Within r²SCAN+rVV10, Tl₃RuBr₆ [P2₁/c, no. 14] is found to have a V_zz at the Ru nucleus of 15.5 ×10²¹ V/m², an asymmetry parameter of the electric field gradient at Ru of 0.79, an abs(C_Q) for Ru of 173 MHz and a Ru NQR frequency ν_NQR (highest line) of 47.3 MHz.
Within r²SCAN+rVV10, RhBi3 [Pnma] is found to have a V_zz at the Rh nucleus of -2.46 ×10²¹ V/m² and an asymmetry parameter of the electric field gradient at Rh of 0.21.
Within r2SCAN, TiPd2Cu [I4/mmm] is found to have a V_zz at the Ti nucleus of -1.28 ×10²¹ V/m², an asymmetry parameter of the electric field gradient at Ti of 0.00, an abs(C_Q) for Ti of 7.66 MHz, a Ti NQR frequency ν_NQR (highest line) of 1.64 MHz, a V_zz at the Pd nucleus of 3.39 ×10²¹ V/m² and an asymmetry parameter of the electric field gradient at Pd of 0.00.
Within r²SCAN+U, YCu3Ni4O12 [Im-3] is found to have a V_zz at the Y nucleus of 0.00 ×10²¹ V/m², a V_zz at the Cu nucleus of -12.0 ×10²¹ V/m², an asymmetry parameter of the electric field gradient at Cu of 0.28, an abs(C_Q) for Cu of 63.6 MHz, a Cu NQR frequency ν_NQR (highest line) of 32.2 MHz and a V_zz at the Ni nucleus of -1.44 ×10²¹ V/m².
C₇H₅ClN₂O [P2₁/c, no. 14] was studied in r²SCAN+rVV10, where its V_zz at the O nucleus equals 14.6 ×10²¹ V/m², its asymmetry parameter of the electric field gradient at O equals 0.50, its abs(C_Q) for O equals 9.06 MHz, its O NQR frequency ν_NQR (highest line) equals 2.60 MHz, its V_zz at the Cl nucleus equals 34.3 ×10²¹ V/m² and its asymmetry parameter of the electric field gradient at Cl equals 0.06.
TiWC [P2₁/c, no. 14] was studied in r2SCAN, where its V_zz at the C nucleus equals 0.21 ×10²¹ V/m² and its asymmetry parameter of the electric field gradient at C equals 0.37.
Hf3Mn2Si4 [C2/m] was studied in r2SCAN, where its V_zz at the Mn nucleus equals -2.34 ×10²¹ V/m², its asymmetry parameter of the electric field gradient at Mn equals 1, its abs(C_Q) for Mn equals 18.6 MHz and its Mn NQR frequency ν_NQR (highest line) equals 4.94 MHz.
C₄H₅CdN₃O₆ [P2₁/c, no. 14] was studied in r²SCAN+rVV10, where its V_zz at the Cd nucleus equals -3.53 ×10²¹ V/m² and its asymmetry parameter of the electric field gradient at Cd equals 0.88.
ScZrN₂ [R3̄m, no. 166] was studied in r2SCAN, where its V_zz at the Sc nucleus equals 0.22 ×10²¹ V/m², its asymmetry parameter of the electric field gradient at Sc equals 0.00, its abs(C_Q) for Sc equals 1.19 MHz, its Sc NQR frequency ν_NQR (highest line) equals 0.255 MHz, its V_zz at the Zr nucleus equals -0.54 ×10²¹ V/m² and its asymmetry parameter of the electric field gradient at Zr equals 0.00.
Within r²SCAN+rVV10, AgMnTe₂ [Ibam, no. 72] is found to have a V_zz at the Ag nucleus of 1.62 ×10²¹ V/m², an asymmetry parameter of the electric field gradient at Ag of 0.76, a V_zz at the Mn nucleus of 0.72 ×10²¹ V/m², an asymmetry parameter of the electric field gradient at Mn of 0.17, an abs(C_Q) for Mn of 5.72 MHz and a Mn NQR frequency ν_NQR (highest line) of 1.71 MHz.
ordered TlI₀.₂₅Cl₀.₇₅ [Cmmm, no. 65] was studied in r²SCAN+rVV10, where its V_zz at the I nucleus equals 1.79 ×10²¹ V/m², its asymmetry parameter of the electric field gradient at I equals 0.84, its abs(C_Q) for I equals 29.7 MHz and its I NQR frequency ν_NQR (highest line) equals 8.07 MHz.
Within r2SCAN, FePd₃Au₂ [Cmmm, no. 65] is found to have a V_zz at the Fe nucleus of -0.50 ×10²¹ V/m² and an asymmetry parameter of the electric field gradient at Fe of 0.66.